DFT results

| formula | space group | method | result |
|---|---|---|---|
| Cu$_{2}$ZnSnTe$_{2}$Se$_{2}$ | C2 | r2SCAN+rVV10 | elastic constant C$_{44}$ 34.6 GPa; elastic constant C$_{55}$ 22.7 GPa; elastic constant C$_{66}$ 35.4 GPa; elastic constant C$_{15}$ -9.2 GPa; elastic constant C$_{25}$ 0.3 GPa; elastic constant C$_{35}$ 9.8 GPa |
| Li$_{2}$RhH$_{4}$ | I4/mmm | r2SCAN | colour parameter L* 76; CIE a* -9; b* coordinate in CIELAB colour space 0.00; C* value in CIELAB color space 9 |
| Sr$_{4}$Ag$_{3}$Al | Pmm2 | r2SCAN | interband ε$_{2}$ at 0.5 eV 77; interband ε$_{2}$ at 0.75 eV 43; interband ε$_{2}$ at 1 eV 26; interband ε$_{2}$ at 1.25 eV 18; interband ε$_{2}$ at 1.5 eV 13; interband ε$_{2}$ at 2 eV 9.2 |
| SnGeS$_{4}$ | C2/m | r2SCAN+rVV10 | m$_{e}$* 0.57 m0 |
| Ru$_{2}$GeSi | Fm$\bar{3}$m | r2SCAN | nearest-neighbour Ru–Ge distance 2.57 angstrom; nearest-neighbour Ru–Si distance 2.57 angstrom |
| Ni$_{6}$Si$_{2}$P | P$\bar{6}$2m | r2SCAN | formation energy per atom -0.53 eV atom⁻¹ |
| K$_{3}$Ag$_{3}$Ta$_{2}$Se$_{8}$ | C2/c | HSE06 | calculated E$_{gap}$ 2.68 eV |
| SrHgGeSe$_{4}$ | Ama2 | r2SCAN+rVV10 | occupied Se 4p band center relative to the valence band maximum -2.19 eV |
| CaAuZn$_{2}$Ga | Imm2 | r2SCAN | colour parameter L* 88; CIE a* -1; b* coordinate in CIELAB colour space 6; C* value in CIELAB color space 6 |
| Sr$_{2}$BiTe | Cmcm | r2SCAN+rVV10 | interband ε$_{2}$ at 0.5 eV 2.0; interband ε$_{2}$ at 0.75 eV 1.9; interband ε$_{2}$ at 1 eV 0.49; interband ε$_{2}$ at 1.25 eV 1.7; interband ε$_{2}$ at 1.5 eV 2.8; interband ε$_{2}$ at 2 eV 6.5 |
| Ba$_{2}$In$_{2}$Bi$_{2}$Sb | C2/m | r2SCAN+rVV10 | unscreened intraband plasma energy 4.23 eV; minimum Drude plasma frequency over polarization directions 1.09 eV; position of the lowest plasmon resonance 10.29 eV; solar absorptance α$_{s}$ (opaque) 44 %; visible light transmission (VLT) through a 10 nm film 34 %; hyperbolic spectral bandwidth Δ(ħω) 0.85 eV |
| SrLa$_{8}$Co$_{2}$ | C2/m | r2SCAN | volume per atom 33.3 Å^3/atom |
| BaYSi$_{4}$N$_{7}$ | P6$_{3}$mc | r2SCAN | mean Bader atomic volume of barium 21.9 Å^3; mean Bader atomic volume of yttrium 12.1 Å^3; mean Bader atomic volume of silicon 3.5 Å^3; mean Bader atomic volume of nitrogen 15.6 Å^3 |
| TlCoCrCl$_{6}$ | C2 | r2SCAN+U+rVV10 | formation energy per atom -1.23 eV atom⁻¹ |
| V8MoRu2 | C2/m | r2SCAN | plasma frequency 4.75 eV; root mean square (RMS) electron velocity on the Fermi surface 4.44 ×10⁵ m/s; λ × ρ$_{0}$ 10.7 ×10⁻¹⁶ Ω m²; minimum plasma frequency 4.49 eV; ω$_{p}$,max 5.01 eV; ρλ product along the best axis 9.99 ×10⁻¹⁶ Ω m² |
| Ba$_{2}$Cu$_{2}$Al | Immm | r2SCAN | V$_{zz}$ at the Ba nucleus -2.45 ×10²¹ V/m²; electric field gradient asymmetry η at the barium nucleus 0.53; magnitude of C$_{Q}$(Ba) 14.0 MHz; highest NQR transition frequency for Ba 7.32 MHz; V$_{zz}$ at the Cu nucleus 3.55 ×10²¹ V/m²; electric field gradient asymmetry η at the copper nucleus 0.65 |
| Zr$_{5}$Pt | Cm | r2SCAN | calculated band gap including spin-orbit coupling 0.00 eV |
| Ag$_{8}$Zn$_{2}$Sn | P2/m | r2SCAN | interband ε$_{2}$ at 0.5 eV 97; interband ε$_{2}$ at 0.75 eV 51; interband ε$_{2}$ at 1 eV 34; interband ε$_{2}$ at 1.25 eV 25; interband ε$_{2}$ at 1.5 eV 20; interband ε$_{2}$ at 2 eV 14 |
| NaCuAsO4 | P21/c | r2SCAN | elastic constant C$_{44}$ 55.2 GPa; elastic constant C$_{55}$ 38.5 GPa; elastic constant C$_{66}$ 38.1 GPa; elastic constant C$_{15}$ 6.2 GPa; elastic constant C$_{25}$ 4.9 GPa; elastic constant C$_{35}$ 0.0 GPa |
| Cd(CH4N2S)2(SCN)2 | P-1 | r2SCAN with spin–orbit coupling | valence-band spin splitting 0.00 meV; spin-splitting coefficient α$_{VB}$ 0.00 eV Å; spin-splitting energy ΔE (CB) 0.00 meV; spin-splitting strength α in the conduction band 0.00 eV Å |
| ScTiIrO6 | P-31c | r2SCAN | formation energy per atom -2.43 eV atom⁻¹ |
| LaCu$_{2}$GeP | P4/nmm | r2SCAN | absorption cross section per unit volume of a small sphere in water from 400 to 700 nm 13 μm²/μm³; absorption cross section per unit volume of a small sphere in water from 700 to 1350 nm 6.0 μm²/μm³ |
| CsPaP$_{2}$ | R$\bar{3}$m | r2SCAN+rVV10 | energy separation ΔE to the next valence band 0.18 eV |
| MnAl(HPO$_{4}$)$_{2}$(OH)·6H$_{2}$O | P$\bar{1}$ | r2SCAN+U+rVV10 | bulk/shear modulus ratio 1.75; longitudinal sound velocity v$_{L}$ 5.84 km s⁻¹; shear wave velocity 3.33 km s⁻¹; Debye-averaged speed of sound 3.70 km s⁻¹; Debye temperature (Θ$_{D}$) 540 K; κ$_{ph}$,min 1.7 W/(m K) |
| SrPt$_{2}$In$_{3}$ | Cmcm | r2SCAN | V$_{zz}$ at the Sr nucleus -7.16 ×10²¹ V/m²; electric field gradient asymmetry η at the strontium nucleus 0.45; magnitude of C$_{Q}$(Sr) 52.8 MHz; highest NQR transition frequency for Sr 8.65 MHz |
| Ba4AuZn | P4/mmm | r2SCAN+rVV10 | formation energy per atom -0.33 eV atom⁻¹ |
| PrMgRh | Pnma | r2SCAN | reflectivity at 450 nm 57 %; reflectivity at 550 nm 57 %; reflectivity at 633 nm 54 %; reflectivity at 650 nm 53 % |
| Zr$_{3}$Fe$_{8}$Ge | R3m | r2SCAN | K$_{0}$ 147 GPa |
| Sr$_{2}$PdPt$_{4}$Sb$_{3}$ | P$\bar{4}$m2 | r2SCAN | plasma frequency 4.14 eV; root mean square (RMS) electron velocity on the Fermi surface 5.41 ×10⁵ m/s; λ × ρ$_{0}$ 16.1 ×10⁻¹⁶ Ω m²; minimum plasma frequency 2.99 eV; ω$_{p}$,max 4.61 eV; ρλ product along the best axis 13.3 ×10⁻¹⁶ Ω m² |
| MgTa$_{2}$Ni$_{9}$ | P4/mmm | r2SCAN | calculated E$_{gap}$ 0.00 eV |
| α-plumbous oxide | P4/nmm | r2SCAN+rVV10 | hole effective mass in the ab plane 3.2 m0; c-axis hole mass m$_{h}$,c 1.1 m0 |
| NaLiAg$_{2}$Cl$_{4}$ | Pmn2$_{1}$ | r2SCAN+rVV10 shifted to the HSE06 gap | RI (long-wavelength limit) 1.87; ε$_{inf}$ 3.50; real part of the complex refractive index at 589 nm 1.91; Δn (long-wavelength limit) 0.011; birefringence at a wavelength of 589 nm 0.012; V$_{d}$ 32 |